DFT results

## the gas-phase dissociative electron attachment e⁻ + SnMe3(NiPr2) → SnMe2(NiPr2) + CH3⁻
PBE0-D3(BJ)//ωB97X-D3(BJ) results
remark: not checked against measurements
thermodynamic threshold energy at 0 K: 2.78 eV